{"formula": "low-density amorphous InGaZnO4 (5.24 g/cm³)", "case": "In atom (bonded to 5 O at 2.10 to 2.23 Å), defect-free, melt-quenched sample 4", "xc": "LAK on r2SCAN geometries", "remark": "such values missed their lab check, which had only other elements; a learned potential made the glass", "quadrupole coupling constant C_Q of ¹¹⁵In [MHz]": 309}